DFT results

Crystal; Theory; Remark; Result
isolated Au adatom on monolayer WS2 under 3% biaxial tensile strain; transition-state theory on rev-vdW-DF2; "the same calculation in r2SCAN+rVV10 missed its lab check on barriers; the prefactor is assumed, and may be tenfold off; only a scale, as the barrier is under 3 kT"; "rate per path of hopping in the easiest direction (25 °C) 5.3e+11 s⁻¹; rate per path of hopping in the easiest direction (100 °C) 1.1e+12 s⁻¹; rate per path of hopping in the easiest direction (250 °C) 2.7e+12 s⁻¹; rate per path of hopping in the easiest direction (400 °C) 4.7e+12 s⁻¹"
single Ni adatom on uncoated TiC(100); transition-state theory on RPBE with r2SCAN+rVV10's prefactor; "the same calculation in r2SCAN+rVV10 missed its lab check on barriers; only a scale, as the barrier is under 3 kT"; "rate per path of hopping in the easiest direction (250 °C) 4.1e+11 s⁻¹; rate per path of hopping in the easiest direction (400 °C) 6.9e+11 s⁻¹"